When silver tetrachloroaluminate [I-4, tetragonal] is calculated with DFT-r2SCAN, the shear modulus is 3 GPa and the Young's modulus is 8 GPa.
When the (310) surface of cadmium(II) oxide [Pm-3m, cubic] is calculated with DFT-r2SCAN, the work function is 4.92 eV.
When the (100) surface of Ag<sub>2</sub>SnTe<sub>2</sub>S [Cmc2<sub>1</sub>, orthorhombic] is calculated with DFT-r2SCAN, the ionization energy is 5.13 eV.
When HoNi2Si3 [I4/mmm] is calculated with r2SCAN, from the optical spectrum, the plasma energy of the free electrons is 4.01 eV.